We ran TM on a thin (001)-oriented layer of HfTaSi (roughly 7 angstroms thick, using the ordered phase's crystallographic axes, outermost hafnium atoms replaced by niobium) and found that its N(E) within ~0.2 eV of E$_{F}$ is 0.543 states/eV per atom.